Computed values

With rev-vdW-DF2, we obtain for solid Mo(C7H7O2)(allyl)(CO)2 (C7H7O2 has SMILES COC([O-])=C1C=CC=C1) (molecular crystal, SG C2/c, 4 f.u./primitive cell) a density of 1.780 g/cm³ and a lattice constant along the unique axis of 12.106 Å. Calculations on Si-doped monoclinic HfO2 (P21/c) with 6.25% of cation sites substituted (on a (001) polar-phase template at 0% epitaxial strain, in its own energetically favored orientation, one Hf30Si2O64 quasirandom configuration) with r2SCAN+rVV10 yield a density of 9.982 g/cm³ and an effective polar phonon frequency of 352 cm-1. Calculations on amorphous SiOCN with 11% H with r2SCAN+rVV10 (remark: the glass is a bond-switching model) yield a density of 2.35 g/cm³. Calculations on Pca2₁ ZrO2 with 3.12% Ba on cation sites, compensated by vacancies on 1.56% of O sites ((001) growth plane, +3% biaxial strain, disorder represented by a single quasi-random Zr31BaO63 supercell) with r2SCAN+rVV10 yield a density of 5.770 g/cm³ and an effective polar phonon frequency of 265 cm-1. With r2SCAN+rVV10, we obtain for polar orthorhombic (Pca21) ZrO2 with Al on 6.25% of the cation sites, Ce on 3.12% of the cation sites and compensating vacancies on 1.56% of the O sites (stress-free, one quasi-random Zr29Al2CeO63 cell) a density of 5.919 g/cm³ and an effective polar phonon frequency of 289 cm-1. With PBEsol, we obtain for randomly distributed substitutional Al on Li sites in cubic intermetallic Al3Li in Pm-3m, no. 221 (23% of Li sites, equivalent to 5.8 per 100 total lattice sites) a density of 2.38 g/cm³ and a volume change from the perfect crystal with as many sites (uncertain by 0.5 points or more) of 1.0 %. With r2SCAN+rVV10, we obtain for wz-AlN:B (25 at.% of cations) with B in unbroken [0001] columns (fully relaxed Al36B12N48 supercell) a density of 3.355 g/cm³, an effective polar phonon frequency (perpendicular to c) of 668 cm-1 and an effective polar phonon frequency (along c) of 645 cm-1. With PBEsol, we obtain for randomly located silicon vacancy defects (V_Si) in cubic OsSi (osmium silicide) in Pm-3m, no. 221 (12% of Si sites, equivalent to 6.1 per 100 total lattice sites) a density of 14.4 g/cm³ and a volume change from the perfect crystal with as many sites (uncertain by 0.5 points or more) of -2.5 %. With r2SCAN+rVV10, we obtain for Ge-doped monoclinic Hf0.5Zr0.5O2 (P21/c) with 6.25% of cation sites substituted (on a (001) polar-phase template at -3% epitaxial strain, in its own energetically favored orientation, one Hf15Zr15Ge2O64 quasirandom configuration) a density of 8.116 g/cm³ and an effective polar phonon frequency of 363 cm-1. Calculations on solid Zn2(C11H17)2 (C11H17 has SMILES CCc1c(C)c(C)[c-](C)c1C) (molecular crystal, SG P-1, 2 f.u./primitive cell) with rev-vdW-DF2 yield a density of 1.390 g/cm³. Calculations on randomly placed B atoms on Si sites in NiSi2 in Fm-3m (2.9 per 100 lattice sites, or 4% of the Si sites) with PBEsol yield a density of 4.90 g/cm³ and a volume change from the perfect crystal with as many sites (uncertain by 0.5 points or more) of -1.8 %. With r2SCAN+rVV10, we obtain for Y-doped, O-deficient tetragonal Hf0.5Zr0.5O2 (P42/nmc) with Y on 6.25% of cation sites and compensating vacancies on 1.56% of O sites (on a (001) polar-phase template at +1% epitaxial strain, in its own energetically favored orientation, one Hf15Zr15Y2O63 quasirandom configuration) (remark: the tetragonal cell is distorted, and is tetragonal only on average) a density of 7.888 g/cm³ and an effective polar phonon frequency of 209 cm-1. Calculations on Y/Ta co-doped tetragonal HfO2 (P42/nmc) with 6.25% Y and 6.25% Ta on the cation sites (zero stress, one Hf28Y2Ta2O64 special quasirandom structure (SQS)) with r2SCAN+rVV10 (remark: the tetragonal cell is distorted, and is tetragonal only on average) yield a density of 10.211 g/cm³ and an effective polar phonon frequency of 207 cm-1. With r2SCAN+rVV10, we obtain for tetragonal P42/nmc ZrO2 co-doped with Ga on 12.5% of cation sites and F on 6.25% of anion sites (zero stress, one Zr28Ga4O60F4 special quasirandom structure (SQS)) (remark: the tetragonal cell is distorted, and is tetragonal only on average) a density of 5.971 g/cm³ and an effective polar phonon frequency of 245 cm-1. Calculations on monoclinic (P21/c) HfO2 with Ca on 3.12% of the cation sites and compensating vacancies on 1.56% of the O sites (clamped to the polar phase's (111) plane at -1% biaxial strain, in its own lowest orientation, one quasi-random Hf31CaO63 cell) with r2SCAN+rVV10 (remark: the monoclinic phase is strongly distorted) yield a density of 9.866 g/cm³ and an effective polar phonon frequency of 294 cm-1. Calculations on randomly distributed substitutional B on Si sites in orthorhombic NiSi (nickel silicide) in Pnma, no. 62 (6% of Si sites, equivalent to 3.1 per 100 total lattice sites) with PBEsol yield a density of 6.12 g/cm³ and a volume change from the perfect crystal with as many sites (uncertain by 0.5 points or more) of -1.8 %. With r2SCAN+rVV10, we obtain for orthorhombic (oIII, Pca2_1) ZrO2 with 4.69% of its oxygen sites left vacant without charge compensation (fully relaxed Zr32O61 supercell) a density of 5.998 g/cm³ and an effective polar phonon frequency of 315 cm-1. With PBEsol, we obtain for randomly distributed substitutional S on C sites in hexagonal WC (tungsten carbide) in P-6m2, no. 187 (6% of C sites, equivalent to 2.9 per 100 total lattice sites) a density of 15.6 g/cm³ and a volume change from the perfect crystal with as many sites (uncertain by 0.5 points or more) of 2.0 %. With PBEsol, we obtain for randomly located nitrogen vacancy defects (V_N) in tetragonal W2N (tungsten nitride) in I4_1/amd, no. 141 (36% of N sites, equivalent to 12.0 per 100 total lattice sites) a density of 18.3 g/cm³ and a volume change from the perfect crystal with as many sites (uncertain by 0.5 points or more) of -3.8 %. Calculations on Si-doped t-HfO2 (P42/nmc) at 12.5% of cation sites, with dopants filling successive neighbouring cation planes perpendicular to the polar-phase c axis (fully relaxed Hf28Si4O64 supercell) with r2SCAN+rVV10 (remark: the tetragonal cell is distorted, and is tetragonal only on average) yield a density of 9.791 g/cm³ and an effective polar phonon frequency of 263 cm-1. Calculations on tetragonal (P42/nmc) ZrO2 with Y on 6.25% of the cation sites and compensating vacancies on 1.56% of the O sites (clamped to the polar phase's (111) plane at +2% biaxial strain, in its own lowest orientation, one quasi-random Zr30Y2O63 cell) with r2SCAN+rVV10 (remark: the tetragonal cell is distorted, and is tetragonal only on average) yield a density of 5.901 g/cm³ and an effective polar phonon frequency of 234 cm-1. With r2SCAN+rVV10, we obtain for ZrO2, tetragonal, S.G. P42/nmc, 12.5% of cation sites occupied by Ce (on a (111) polar-phase template at -2% epitaxial strain, in its own energetically favored orientation, one Zr28Ce4O64 quasirandom configuration) a density of 6.290 g/cm³ and an effective polar phonon frequency of 220 cm-1. With rev-vdW-DF2, we obtain for solid Sn(C10H21N2)(hmds) (C10H21N2 has SMILES CC(C)(C)N=CC[N-]C(C)(C)C) (molecular crystal, SG P-1, 2 f.u./primitive cell, disordered structure treated as ordered) a density of 1.337 g/cm³. With PBEsol, we obtain for a-WSi2 (quenched from the melt) (remark: not fully relaxed; a learned potential made the glass) a density of 8.97 g/cm³ and a volume change from the I4/mmm crystal with as many atoms (uncertain by 0.5 points or more) of 11 %.